Task: estimate the HSE06 result for Ti2CSb(11-20) surface in R-3m (9.6 Å film).
Answer: density of states within about 0.2 eV of the Fermi level 0.426 states/eV per atom

Q: What does HSE06 give for AuLa4Br5 in C2/m?
A: The density of states within about 0.2 eV of the Fermi level is 0.344 states/eV per atom.